## C4H12Br4CuN2 (C2/c, monoclinic)
HSE06+D3 results
shortest distance from N to its first shell of neighbours: 1.031 Å
longest distance from N to its first shell of neighbours: 1.031 Å

## C2N2O6S2 (C2/c, monoclinic)
MACE-MPA-0+D3(BJ) (machine-learned potential) results
remark: doubtful: it relaxed to a cell whose proportions differ from the given one's by over 8%; without LO-TO splitting
highest zone-center phonon frequency: 1545 cm-1

## KNaSr2Cl6 (R3, rhombohedral), +2.25% uniaxial strain parallel to [11-20]
HSE06 hybrid DFT results
mean electron effective mass: 0.44 m_e

## CuPbF6 (P3, trigonal)
r2SCAN meta-GGA results
net magnetic moment: 0.16 μB/atom

## Nb3Ru5Ir4 (Pmmm, orthorhombic), lattice parameters set to Nb3Ru5Co4 values
DFT (PBEsol) results
calculated band gap: 0.00 eV

## C10H4Cl2N2S (P-1, triclinic), under 1.5 GPa
DFT-LDA results
remark: doubtful
mean electron effective mass: 2.28 m_e

## Sc2Ga3 (Immm, orthorhombic), +1% biaxial strain parallel to (100)
DFT (PBEsol) results
density of states within about 0.2 eV of the Fermi level: 0.731 states/eV per atom

## Ba4Zr3S10 (I4/mmm), +3% uniaxial strain along [110]
DFT (PBEsol) results
calculated band gap: 0.26 eV